Calculations on Si3GeSn2 [P3m1] with optB88-vdW yield a density of states N(E) averaged over approximately EF ± 0.4 eV of 0.188 states/eV per atom.
With rVV10, we obtain for Fe substituting for V in Hf2VTe6 [P-1] (1 in 4) a density of states N(E) averaged over approximately EF ± 0.4 eV of 0.503 states/eV per atom, a spin polarization near EF of 23.39 %, a total spin magnetic moment of the cell of 6.86 μ_B and a highest spin moment of any atom of 2.017 μ_B.